According to r²SCAN+rVV10, P63mc CdBr2(0001) [4H polytype] on C2/m MgV2O6(201) has a work of separation of 0.179 J/m², a shortest distance across of 3.01 Å and an interface dipole of -0.0886 eV. According to r²SCAN+rVV10 with HSE06 band edges, hexagonal Sc$_{5}$Ge$_{3}$(0001)/rhombohedral InSe(0001) (remark: this method failed a lab check: a barrier's change between two metals on one substrate) has an electron barrier of 0.687 eV and a hole barrier of 0.437 eV.